Within LAK ΔSCF on r2SCAN geometries, a Ru atom (bonded to 9 Ru at 2.56 to 2.78 Å; in the electrode's outer plane) in a stack of amorphous HfO2 between Ru(0001) electrodes (remark: atoms' shifts narrowly missed their lab check; one small model of the interface; the stack has a lower, rebuilt form) is found to have a difference of the Ru 3d binding energy from that of gaseous RuO4 (the solid's counted from the Fermi level, and the gas's from the vacuum level) of -15.68 eV and a core-level Ru 3d binding-energy shift (relative to the mean line inside the electrode) of -0.44 eV.